First-principles data

1. Al3 Ir1 (space group P-3m1): revTPSS (remark: doubtful) mean Fermi velocity 5.542 10⁵ m/s
2. Au2 Cu1 Zn1 (space group P4/mmm): SOGGA (remark: doubtful) mean Fermi velocity 11.45 10⁵ m/s